Computed values

Compound  Symmetry  System  measured  Functional  Remark  Result
HfZr4Nb2N7  Cm  -  -  r2SCAN+SOC  -  mean density of states in a window of roughly ±0.4 eV centred on EF 0.338 states/eV per atom
(110) Sr4ZnIn surface  P4/mmm  d_slab = 5.6 Å  -  SOGGA  doubtful: it includes the strain energy of another functional's geometry  γ_surf 0.5 J/m2
chalcopyrite CuInSe2  I-42d  -  band gap 1.0 eV (chalcopyrite, 298 K)  hybrid DFT (HSE06)  -  calculated max. energy gap near EF 0.776 eV; calculated highest occupied to lowest unoccupied eigenvalue gap 0.776 eV
Ca4Y7PbO16  C2  middle pair  -  r2SCAN+rVV10  -  calculated highest occupied to lowest unoccupied eigenvalue gap 1.572 eV
(100) HfTiCu surface  P4/nmm  d_slab = 7.6 Å  -  DFT (r2SCAN)  -  mean density of states in a window of roughly ±0.2 eV centred on EF 0.967 states/eV per atom
RuCu4Al5  Cm  -  -  DFT (r2SCAN)  -  lattice parameter a 12.15 Å; length of lattice vector b 4.075 Å; lattice constant c 6.715 Å
Ti3W5  C2/m  neutral Ti-on-W antisite defect (next to 2 Ti and 6 W), 24-atom supercell  -  SOGGA  -  mean density of states in a window of roughly ±0.4 eV centred on EF 1.054 states/eV per atom
(11-20) Co4ZnGa3 surface  R-3m  d_slab = 10.0 Å  -  DFT (r2SCAN)  doubtful: the cells may be in different spin or electronic states, so their differences needn't come from the stated change  WF 4.9 eV
(0001) Pd3Te2 surface  R32  d_slab = 5.3 Å  -  PET-OMat-S (machine-learned potential)  -  γ_surf 0.8 J/m2
(10-10) BaRh2Sb surface  R-3m  d_slab = 5.2 Å  -  hybrid DFT (HSE06)  -  WF 2.6 eV
(001) V11Fe surface  Immm  d_slab = 12.4 Å  -  hybrid DFT (HSE06)  -  calculated band-gap energy 0.0 eV
(100) Y5CS5 surface  C2/m  d_slab = 11.5 Å  -  hybrid DFT (HSE06)  doubtful: it includes the strain energy of another functional's geometry  γ_surf 1.3 J/m2
Cu11Al  P-62m  -  -  DFT (r2SCAN)  -  lattice parameter a 4.403 Å; lattice constant c 8.325 Å
MoN  P3m1  Cd replacing Mo, 1-in-18 replacement  -  GAM  doubtful: it includes the strain energy of another functional's geometry  substitution energy E_sub 1.6 eV
Ti4CrGa3  I4/mmm  -  -  r2SCAN+SOC  -  mean density of states in a window of roughly ±0.4 eV centred on EF 0.728 states/eV per atom
H2CoO2  P-3m1  sheet, 3 layers  -  rev-vdW-DF2  -  cleavage energy 0.5 J/m2
(11-20) BaLa2Co surface  R3m  d_slab = 4.1 Å  -  hybrid DFT (HSE06)  -  calculated band-gap energy 0.0 eV
TiTa4Mo5  P4/mmm  -  -  PET-OMAD-S (machine-learned potential)  -  mean atomic volume 16 Å3/atom
rock salt PbTe  Fm-3m  Lu replacing Pb, 1-in-16 replacement  -  DFT (r2SCAN)  -  lattice parameter a 6.520 Å; mean dopant–neighbour distance over the 6 closest atoms 3.099 Å; relative variation of the volume per atom -0.726 %
AgBiSF2  Cmcm  -  -  r2SCAN+D3(BJ)  -  formation enthalpy -1.5 eV per atom
(010) NiCuAl surface  Cmcm  d_slab = 11.7 Å  -  DFT (r2SCAN)  -  WF 4.7 eV
Cs3F2Cl  P-3m1  -  -  DFT (LDA)  -  calculated Eg^dir 4.497 eV
(110) CoPtNi2Al2 surface  P4mm  d_slab = 6.0 Å  -  DFT (r2SCAN)  -  mean density of states in a window of roughly ±0.2 eV centred on EF 0.636 states/eV per atom; spin polarization near EF -20.37 %; maximum site-projected spin moment 1.946 μ_B
(110) Ga3PAs2 surface  C222_1  d_slab = 15.9 Å  -  WC  -  E_vac − E_CBM 4.0 eV